Computed values

Compound & System & Method & Remark & Result \\
\hline
Ga-Zn-O in the amorphous phase (Ga:Zn at. ratio 1:5) & O atom (bonded to 2 Ga and 1 Zn; 3.02 Å from the defect) at an O vacancy (charge 0; the missing O was bonded to 2 Ga and 1 Zn; nearest metals Ga at 1.6 Å, Ga at 1.8 Å, Zn at 2.5 Å, Zn at 3.0 Å and Zn at 3.4 Å) & HSE06 on r2SCAN geometries & such values missed their lab check; a learned potential made the glass; the sign means little, as η is near 1 & ¹⁷O quadrupole coupling constant (C_Q) 4.79 MHz \\
In-Zn-O in the amorphous phase (In:Zn at. ratio 5:1) & O atom (bonded to 3 In at 2.07 to 2.11 Å), pristine structure from quench run 6 & r²SCAN & such values missed their lab check; a learned potential made the glass & ¹⁷O quadrupole coupling constant (C_Q) 5.97 MHz; EFG asymmetry parameter η 0.39 \\
Ga-Zn-O in the amorphous phase (Ga:Zn at. ratio 1:1) & O atom (bonded to 2 Ga and 1 Zn; 2.94 Å from the defect) at an O vacancy (charge 0; the missing O was bonded to 1 Ga and 3 Zn; nearest metals Zn at 1.6 Å, Ga at 1.6 Å, Zn at 1.8 Å, Ga at 3.0 Å and Zn at 3.0 Å) & LAK on r2SCAN geometries & such values missed their lab check; a learned potential made the glass & ¹⁷O quadrupole coupling constant (C_Q) 5.23 MHz \\
Ga-Zn-O in the amorphous phase (Ga:Zn at. ratio 1:2) & O atom (bonded to 1 Ga and 3 Zn; 2.83 Å from the defect) at interstitial H (charge -1; as H on metal; nearest metals Zn at 1.6 Å, Zn at 1.6 Å, Ga at 3.0 Å, Zn at 3.5 Å and Zn at 3.6 Å) & LAK on r2SCAN geometries & such values missed their lab check; a learned potential made the glass; usually not the lowest form at this charge; includes a lasting rearrangement of the glass & ¹⁷O quadrupole coupling constant (C_Q) 3.00 MHz \\
amorphous In-Ga oxide (In:Ga = 1:2) & O atom (bonded to 1 In and 2 Ga; 2.58 Å from the defect) at interstitial H (charge -1; as a hydroxyl; nearest metals In at 2.5 Å, In at 2.5 Å, Ga at 2.5 Å, Ga at 2.6 Å and In at 2.6 Å) & LAK on r2SCAN geometries & such values missed their lab check; a learned potential made the glass; metals trap two of the electrons, and in HSE06 such forms are almost never as stable as charge +1 & ¹⁷O quadrupole coupling constant (C_Q) 4.69 MHz \\
amorphous phase of In-Ga-Zn-O with 1:3:6 cation stoichiometry & O atom (bonded to 1 In, 1 Ga and 2 Zn; 2.79 Å from the defect) at interstitial H (charge -1; as H on metal; nearest metals Zn at 1.7 Å, Zn at 1.9 Å, Zn at 2.0 Å, Zn at 3.1 Å and Zn at 3.4 Å) & HSE06 on r2SCAN geometries & such values missed their lab check; a learned potential made the glass; usually not the lowest form at this charge; includes a lasting rearrangement of the glass & ¹⁷O quadrupole coupling constant (C_Q) -2.84 MHz \\
amorphous In-Ga-Zn oxide (In:Ga:Zn = 2:3:1) & O atom (bonded to 3 In and 1 Zn; 3.20 Å from the defect) at an O vacancy with one H 2.5 Å away (charge -1; as H on metal; the missing O was bonded to 2 In, 1 Ga and 1 Zn; the metals nearest to the vacant site are In at 1.6 Å, Ga at 1.7 Å, Zn at 2.3 Å, In at 2.6 Å and In at 3.5 Å) & LAK on r2SCAN geometries & such values missed their lab check; a learned potential made the glass; metals trap two of the electrons, and in HSE06 such forms are almost never as stable as charge +1 & ¹⁷O quadrupole coupling constant (C_Q) 2.57 MHz \\
amorphous phase of In-Ga-Zn-O with 3:1:1 cation stoichiometry & O atom (bonded to 1 In, 1 Ga and 2 Zn; 3.43 Å from the defect) at interstitial H (charge +1; as a hydroxyl; nearest metals Ga at 2.4 Å, Zn at 2.4 Å, Zn at 2.7 Å, In at 3.0 Å and In at 3.2 Å) & HSE06 on r2SCAN geometries & such values missed their lab check; a learned potential made the glass & ¹⁷O quadrupole coupling constant (C_Q) -1.85 MHz \\
amorphous In-Ga-Zn oxide (In:Ga:Zn = 1:2:1) & O atom (bonded to 1 In, 1 Ga and 2 Zn; 3.94 Å from the defect) at interstitial H (charge -1; as H on metal; nearest metals Ga at 1.6 Å, Ga at 2.7 Å, Zn at 2.7 Å, Zn at 3.0 Å and Zn at 3.3 Å) & r²SCAN & such values missed their lab check; a learned potential made the glass; usually not the lowest form at this charge & ¹⁷O quadrupole coupling constant (C_Q) -2.90 MHz; EFG asymmetry parameter η 0.89 \\
amorphous phase of In-Ga-Zn-O with 3:2:1 cation stoichiometry & O atom (bonded to 4 In at 2.15 to 2.30 Å), pristine structure from quench run 7 & HSE06 on r2SCAN geometries & such values missed their lab check; a learned potential made the glass & ¹⁷O quadrupole coupling constant (C_Q) -2.48 MHz \\
In-Zn-O in the amorphous phase (In:Zn at. ratio 2:1) & O atom (bonded to 1 In and 2 Zn at 1.91 to 2.14 Å), pristine structure from quench run 3 & HSE06 on r2SCAN geometries & such values missed their lab check; a learned potential made the glass & ¹⁷O quadrupole coupling constant (C_Q) 2.57 MHz \\
In-Ga-O in the amorphous phase (In:Ga at. ratio 1:1) & O atom (bonded to 2 In and 1 Ga; 2.80 Å from the defect) at interstitial H (charge -1; as H on metal; nearest metals Ga at 1.7 Å, In at 1.8 Å, Ga at 2.7 Å, In at 3.1 Å and Ga at 3.3 Å) & HSE06 on r2SCAN geometries & such values missed their lab check; a learned potential made the glass; usually not the lowest form at this charge; includes a lasting rearrangement of the glass & ¹⁷O quadrupole coupling constant (C_Q) 5.39 MHz \\
amorphous phase of In-Ga-Zn-O with 1:4:1 cation stoichiometry & O atom (bonded to 1 Ga and 2 Zn; to 2 Ga and 2 Zn without the defect; 1.75 Å from the defect) at an O vacancy (charge +2; the missing O was bonded to 2 Ga and 2 Zn; nearest metals Ga at 2.0 Å, Zn at 2.4 Å, Ga at 2.8 Å, Zn at 2.9 Å and Zn at 3.3 Å) & HSE06 on r2SCAN geometries & such values missed their lab check; a learned potential made the glass & ¹⁷O quadrupole coupling constant (C_Q) -5.58 MHz \\
In-Ga-O in the amorphous phase (In:Ga at. ratio 1:5) & O atom (bonded to 1 In and 2 Ga; 3.82 Å from the defect) at interstitial H (charge -1; as H on metal; nearest metals Ga at 1.5 Å, Ga at 2.3 Å, Ga at 2.9 Å, Ga at 3.3 Å and In at 3.4 Å) & LAK on r2SCAN geometries & such values missed their lab check; a learned potential made the glass; usually not the lowest form at this charge & ¹⁷O quadrupole coupling constant (C_Q) 5.67 MHz \\
amorphous phase of In-Ga-Zn-O with 2:1:1 cation stoichiometry & O atom (bonded to 1 In and 2 Ga at 1.85 to 2.20 Å), pristine structure from quench run 8 & r²SCAN & such values missed their lab check; a learned potential made the glass & ¹⁷O quadrupole coupling constant (C_Q) 5.75 MHz; EFG asymmetry parameter η 0.76 \\
amorphous In-Ga-Zn oxide (In:Ga:Zn = 1:3:2) & O atom (bonded to 2 Ga and 1 Zn; 3.46 Å from the defect) at an O vacancy with one H 3.8 Å away (charge -1; as H on metal; the missing O was bonded to 3 Ga; the metals nearest to the vacant site are Ga at 1.4 Å, In at 2.1 Å, Zn at 2.4 Å, Ga at 3.3 Å and Ga at 3.4 Å) & r²SCAN & such values missed their lab check; a learned potential made the glass; metals trap two of the electrons, and in HSE06 such forms are almost never as stable as charge +1 & ¹⁷O quadrupole coupling constant (C_Q) 5.62 MHz; EFG asymmetry parameter η 0.74 \\